Computed values

According to r2SCAN-D4/SMD//B3LYP-D4, the aqueous cleavage of the Si-O bond of Si(CH3)(OH)2-OSiH3 (a cluster model of a low-k organosilicate) by HF with H3O⁺ (3 further explicit waters, etchant at 1 mol/L, its parts already together, associative path) (remark: this method missed its lab check) has a Gibbs energy barrier at 25 °C (largest rise from the reactants or any minimum reached first) of 60.7 kJ/mol and a log10 of the Eyring rate per bond in s⁻¹ (25 °C, 1 mol/L of preassociated etchant) of 2.2.

At the RPBE on r2SCAN+rVV10 geometries level, Ni single atom + V_S(top) in free-standing GaS monolayer (remark: the same calculation in r2SCAN+rVV10 missed its lab check) shows a binding energy (at its deepest site, against the free atom, positive if bound) of 4.63 eV and an energy relative to the free atom (at the transition state for passing through) of -1.86 eV.

According to rev-vdW-DF2//r2SCAN+rVV10, the etch step (*O)3SiH + HF(g) + H2O(g) → (*O)2SiHF + *OH + H2O(g) (HF breaking the Si-O back bond, with H2O as the proton's relay) on SiO2(101) surface in the α-cristobalite phase with a silanol number of 4.9 OH/nm² (single silanols) (1.63 nm² cell) (remark: not checked against measurements; a better way to the gas may need less) has a desorption energy of the gaseous product of 0.49 eV.

According to r2SCAN, platinum interstitial in amorphous Ta50Si20N30 (relaxed from the largest voids, mean over sites) (remark: not checked against measurements; a learned potential made the glass; the glass settled further at some sites) has a solution energy (against bulk Pt) of -0.54 eV.

At the rev-vdW-DF2 level, a parallel bilayer of BN in Ab Bc stacking (under a vertical pressure of 0.5 GPa, sites lettered from the bottom, anions in capitals) (remark: not checked against measurements) shows an electrostatic potential step (vacuum above minus below) of 149.7 mV, an interlayer shear mode of rigid layers of 37.4 cm-1, an interlayer breathing mode of rigid layers of 93.5 cm-1 and a mean electrostatic potential at the upper layer's atoms minus the lower's of 145.3 mV.

According to HSE06, As_Ga in zinc indium gallium oxide ZnInGaO4 (R3m) (ordered model, neutral) has an on-site force constant of As (softest direction) of 12.1 eV/Å², an on-site force constant of As (intermediate direction) of 16.5 eV/Å² and an on-site force constant of As (stiffest direction) of 20.0 eV/Å².

At the PBEsol on r2SCAN geometries level, Ag diffusion via vacancies in titanium boride TiB2 (P6/mmm) (on Ti's site, paired with a vacancy of Ti, rich limits set by the pure elements or spontaneous vacancies, ignoring other compounds) (remark: the same calculation in r2SCAN missed its lab check; may not be converged with the cell's size; diffusion in real samples may be far faster) shows an activation energy of diffusion with equilibrium vacancies (Ti-rich) of 10.78 eV and an activation energy of diffusion with equilibrium vacancies (B-rich) of 7.39 eV.

At the r2SCAN+rVV10 level, an unsupported (011) nanosheet comprising 8 cationic layers of orthorhombic Pca21-Hf0.5Zr0.5O2 (polar axis c, Hf and Zr in alternate planes, with 1 × (O replaced by NH) on each face per 37 Å² cell, faces named by its polarization as cut) (remark: not checked against measurements; the film left that phase as it relaxed, and what it became depends on the search) shows a change from the bulk in the spacing between cation layers 1 and 2 (counted from the polarization's positive face) of -34.2 %, a change from the bulk in the spacing between cation layers 2 and 3 (counted from the polarization's positive face) of 38.3 %, a change from the bulk in the spacing between cation layers 3 and 4 (counted from the polarization's positive face) of -27.9 %, a change from the bulk in the spacing between cation layers 4 and 5 (counted from the polarization's positive face) of 33.7 %, a change from the bulk in the spacing between cation layers 5 and 6 (counted from the polarization's positive face) of -27.8 % and a change from the bulk in the spacing between cation layers 6 and 7 (counted from the polarization's positive face) of 38.1 %.

According to r2SCAN-D4//ωB97X-D3(BJ), the gas-phase dissociative ionization e⁻ + Pd(allyl)F → Pd(allyl) + F⁺ + 2 e⁻ (remark: not checked against measurements) has a thermochemical threshold energy at 0 K of 22.21 eV.

According to r2SCAN + one-dimensional multiphonon theory with HSE06 coupling, W_Si in diamond cubic Si (Fd-3m) (net spin 2 μB at charge 0 and 1 μB at charge -1) (remark: one charge would lose its carrier to a band; such values missed their lab check badly, and real capture can be far faster) has a direct multiphonon capture cross-section at 300 K (electron capture at charge 0) of 7e-17 cm².

According to DLPNO-CCSD(T)/CBS//B3LYP-D4 plus ωB97M-V/SMD solvation with no outer waters, the reaction [WO4]²⁻ + C4H6O6 ⇌ [WO2(C4H3O6)(OH)(H2O)]²⁻ in aqueous solution (ligand, in any protonation state: L-tartrate) (remark: not checked against measurements, and ωB97M-V/SMD's mean absolute error on binding constants is 8.1 log units) has a log10 of the equilibrium constant at 25 °C of 12.2.

At the HISS + transition-state theory with a kT/h prefactor level, a near-interface Si dangling-bond defect (two Ge neighbors, one O neighbor) in HfO2/SiO2/strained Si0.75Ge0.25(001) (lattice-matched in plane to Si) (0.4 Å into the Si0.75Ge0.25 from interface 4, the lower (001) face of Si0.75Ge0.25 against SiO2, total charge 0, reaction: Si-H → bare Si + H on a nearby anion) (remark: one path at one site in one model; the same calculation in HSE06 missed its lab check) shows a log10 of the zero-point-corrected forward rate per second (at 125 °C) of -23.4 and a log10 of the zero-point-corrected forward rate per second (at 400 °C) of -8.3.

According to r2SCAN+rVV10, a top Ni atom (originally bonded to 5 O) carrying 2 Me2amd (the surface has 2 H on its O atoms; Me2amd = N,N'-dimethylacetamidinate) on bare NiO(100) (1.38 nm² cell) (remark: crowded by its periodic images) has a Bader charge of the Ni atom of 1.11 e, a total Bader charge of the ligands of -1.11 e, an outward displacement of the Ni atom of 1.09 Å, a length of the Ni atom's shortest bond to the surface of 1.92 Å and a number of the Ni atom's remaining bonds to the surface of 2.

At the rev-vdW-DF2 with HSE06 band edges level, Ge on P's site in In4AsP3 (P-43m) (an ordered alloy, with the pure elements as reservoirs) (remark: not checked against measurements) shows a formation energy with Fermi level in mid gap of 1.30 eV and a most stable charge with Fermi level in mid gap of -1 e.

According to a collision-limit estimate on PBE0-D3(BJ), the gas-phase reaction MgCl(NiPr2) → MgCl + NiPr2 (remark: not checked against measurements) has a log10 of an upper bound on the high-pressure rate constant in s⁻¹ (200 °C) of -12.5, a log10 of an upper bound on the high-pressure rate constant in s⁻¹ (300 °C) of -7.1 and a log10 of an upper bound on the high-pressure rate constant in s⁻¹ (400 °C) of -3.3.

At the B2GP-PLYP-D3(BJ)//ωB97X-D3(BJ) level, the gas-phase dissociative ionization e⁻ + BCl2(OtBu) → BCl(OtBu) + Cl⁺ + 2 e⁻ (remark: not checked against measurements) shows a thermochemical threshold energy at 0 K of 17.88 eV.

According to LAK on r2SCAN geometries, a Zn atom (bonded to 4 O; 3.26 Å from the defect) at interstitial H (charge -1; as a hydroxyl; nearest metals In at 2.6 Å, Zn at 2.6 Å, In at 2.6 Å, In at 2.6 Å and Zn at 2.7 Å) in amorphous 2:1:1 indium-gallium-zinc oxide (remark: such values missed their lab check; a learned potential made the glass; it may ionize in a larger cell; metals trap two of the electrons, and in HSE06 such forms are almost never as stable as charge +1) has a quadrupole coupling C_Q of ⁶⁷Zn of -23.3 MHz.

At the LC-ωPBE-D3(BJ)/SMD//B3LYP-D4 with no outer waters level, the aqueous conversion of [Zn(C3H4N2)2(H2O)4]²⁺ (octahedral, singlet, ligand bound by 2 ring N, protonated at ring N ×2) to [Zn(C3H4N2)2(H2O)3]²⁺ (trigonal bipyramidal, singlet, ligand bound by 2 ring N, protonated at ring N ×2) (balanced by liquid water; ligand, in any protonation state: pyrazole) (remark: not checked against measurements) shows a standard Gibbs energy change at 25 °C of -3.3 kJ/mol.

According to transition-state theory on rev-vdW-DF2//r2SCAN+rVV10, the reaction SiH3* → SiH2* + H* (decomposition of an adsorbed fragment; the group's H moves to a surface Si atom that is two bonds from its site) at two neighbouring top atoms (Si-SiH3 and bare Si) on otherwise H-saturated 4H-SiC(0001) (0.98 nm² cell) (remark: r2SCAN+rVV10 missed its lab check on barriers) has a log10 of the rate constant of crossing the barrier in s⁻¹ (1100 °C) of 11.6, a log10 of the rate constant of crossing the barrier in s⁻¹ (1350 °C) of 11.8 and a log10 of the rate constant of crossing the barrier in s⁻¹ (1600 °C) of 11.9.

According to r2SCAN-D4/SMD//B3LYP-D4, the aqueous-phase reaction between CH3C(O)OOH and GeH2(SiH3)2 forming CH3COOH and GeH2(SiH3)(OSiH3) (undissociated molecules at 1 mol/L in pure water, no explicit solvent) (remark: checked against only a few measurements) has a Gibbs energy of reaction at 25 °C of -401.6 kJ/mol.

At the r2SCAN+rVV10 level, wz-GaN with a cation-site Gd concentration of 33.3% ((0001) film at +1% biaxial strain, one quasi-random Ga32Gd16N48 cell) shows a volume per cation site of 27.13 Å³, a c/a ratio of 1.541, a mean internal parameter u of 0.3920 and a mean in-plane stress (positive if tensile) of 2.2 GPa.

At the r2SCAN level, bulk GaAs (F-43m) in which 3.7% of the arsenic sites are occupied by selenium (impurity density 8.1×10²⁰ cm⁻³) (periodic array of neutral dopants, at the undoped r2SCAN lattice, no spin-orbit coupling) (remark: the same calculation in HSE06 missed its lab check) shows a rise of the absorption edge (undoped host with as many electrons in rigid bands) of 0.826 eV, an optical effective mass (undoped host with as many electrons in rigid bands) of 0.204 m_e and a unscreened plasma energy (undoped host with as many electrons in rigid bands) of 2.34 eV.

According to transition-state theory on PBE0-D3(BJ), the gas-phase reaction Ni(dmamp)2 + HF → NiF(dmamp) + Hdmamp (dmamp: 1-dimethylamino-2-methyl-2-propoxo) (remark: not checked against measurements; the saddle lies below the separated products; a ground state's spin is unsure; the reactants first form a complex; the products need a change of spin; the barrier from the reactants' complex may be much higher) has a log10 of the rate per molecule in s⁻¹ under 100 Pa of the co-reactant (200 °C) of 6.5, a log10 of the rate per molecule in s⁻¹ under 100 Pa of the co-reactant (300 °C) of 5.9 and a log10 of the rate per molecule in s⁻¹ under 100 Pa of the co-reactant (400 °C) of 5.4.

According to r2SCAN, boron trapped by the aluminum vacancy in Co-Al compound CoAl (Pm-3m) (B next to 8 Co and 6 Al) (remark: run without spin, though r2SCAN would give the crystal moments) has a Bader charge of B of -0.32 e and a Bader volume of B of 9.3 Å³.

According to LDA, polar o-Hf0.5Zr0.5O2 with 6.25% of the cations replaced by La and 1.56% of the O sites left vacant as compensation ((001) film at +2% biaxial strain, one quasi-random Hf15Zr15La2O63 cell, uniform polarization reversal through the tetragonal structure) (remark: not checked against measurements; the tetragonal structure is no minimum here, so the path may pass by others) has a switching barrier of 56.8 meV per formula unit, an energy of the reversed state relative to the start, with the dopants left in place of 34.5 meV per formula unit and a spontaneous polarization (half the charge switched along c) of 43.9 μC/cm².

According to rev-vdW-DF2, CH3OH* dissociation into CH3* and OH* on Mo(111) (remark: not checked against measurements) has a reaction energy (each species adsorbed separately) of -1.52 eV.

According to transition-state theory on optB88-vdW//r2SCAN+rVV10, the reaction O-H* + Ru(chd)(CO)3 → O-Ru(CO)3(chd·H)* (Ru(chd)(CO)3 = tricarbonyl(1,3-cyclohexadiene)ruthenium) on beta-Si3N4 (0001) with 6.0 OH and 6.0 NH groups per nm² (1.50 nm² cell, gas at 10 Pa) (remark: r2SCAN+rVV10 missed its lab check on sticking probabilities; a lower path may exist; the slab has a lower form; with estimated vibrations) has a log10 of the rate constant of the reaction from the adsorbed state in s⁻¹ (250 °C) of 2.1.

According to PBE0-D3(BJ)//ωB97X-D3(BJ), SiF2⁻ formation through loss of neutral NH3 in DEA to gaseous SiF2(NH3) (remark: not checked against measurements) has a thermochemical threshold energy at 0 K of 0.27 eV.

According to r2SCAN+rVV10, the 2-cation-layer unsupported (010) slab of polar Pmn2_1 HfO2 (indexed on a 3.4 × 5.1 × 3.8 Å cell, bare) (remark: not checked against measurements) has a mean bond length of O bound to 2 cations (at the surface) of 1.97 Å, a mean Bader charge of O bound to 2 cations (at the surface) of -1.24 e, a mean bond length of O bound to 4 cations (at the surface) of 2.22 Å and a mean Bader charge of O bound to 4 cations (at the surface) of -1.35 e.

At the CCSD(T)//ωB97X-D3(BJ) level, the gas-phase electron-impact dissociative ionization Ir(SiH3)(CO) + e⁻ → SiH3⁺ + Ir(CO) + 2e⁻ (remark: not checked against measurements; includes a large, rough spin-orbit shift) shows a thermochemical threshold energy at 0 K of 11.01 eV.

At the HSE06 level, the Ti-Pt compound TiPt8 (I4/mmm) (r2SCAN structure) shows a product ρλ of resistivity and mean free path (constant mean free path, along a) of 8.16 ×10⁻¹⁶ Ω m², a product ρλ of resistivity and mean free path (constant mean free path, along c) of 7.17 ×10⁻¹⁶ Ω m² and a product ρλ of resistivity and mean free path (constant mean free path, from the conductivity's mean over directions) of 7.81 ×10⁻¹⁶ Ω m².

At the harmonic transition-state theory on r2SCAN+rVV10//rev-vdW-DF2 level, the reaction SiH2OCH3* → CH3O* + SiH2* on Si-terminated ZrSi2(021) (axes c < a < b) (remark: the same calculation in rev-vdW-DF2 missed its lab check on barriers) shows a log10 of the forward rate constant in s⁻¹ (200 °C) of 3.7, a log10 of the forward rate constant in s⁻¹ (300 °C) of 5.3, a log10 of the forward rate constant in s⁻¹ (400 °C) of 6.4 and a log10 of the backward rate constant in s⁻¹ (300 °C, per site at unit coverages) of 0.8.